First-principles data

Compound, Case, Theory, Remark, "Excess energy normalised to surface area, averaged over both sides, taking the crystal and free NH3 and H2O at 0 K as zero [J m-2]", Energy with respect to the bulk monoclinic (P21/c) phase and isolated NH3 and H2O molecules at 0 K [meV per cation]
(111)-cut slab of r-phase (R3) HfO2 with 5 cationic layers and vacuum on both sides, "indexed on a 5.1 × 5.1 × 5.1 Å cell, with 2 × (O replaced by NH) on each face per 44 Å² cell, faces named by its polarization as cut", LDA on r2SCAN+rVV10 geometries, "not checked against measurements; the film left that phase as it relaxed, and what it became depends on the search", 1.820, 683.2